* HgGeBr3Cl3, 2D slab: r2SCAN (remark: doubtful) ionization potential (IP) 7.28 eV
* InGa2N3 [Imm2], (010) surface, 10.0 Å film: PBE E_vac − E_CBM 4.96 eV